With r2SCAN, we obtain for Sr2Au5Si3 (strontium gold silicide) [Ibam] a volume per atom of 20.7 Å³/atom. With r²SCAN+rVV10, we obtain for RbS3 (rubidium sulfide) [P-1] a volume per atom of 30.1 Å³/atom. With r2SCAN, we obtain for SrNiCuSi (strontium nickel copper silicide) [P63mc] a volume per atom of 18.9 Å³/atom. Calculations on C5H13ClN2O [P21] with r²SCAN+rVV10 yield a volume per atom of 8.4 Å³/atom. With r2SCAN, we obtain for BaGe2O2N2 [Pbcn] a volume per atom of 14.7 Å³/atom. With r2SCAN, we obtain for KPu(SO4)2 [P-1] a volume per atom of 13.2 Å³/atom. Calculations on ordered LaRh2Ge0.5Si1.5 [P-4m2] with r2SCAN yield a volume per atom of 17.8 Å³/atom. Calculations on Li2CoBr4 (lithium cobalt bromide) [P2/m] with r²SCAN+U yield a volume per atom of 23.1 Å³/atom.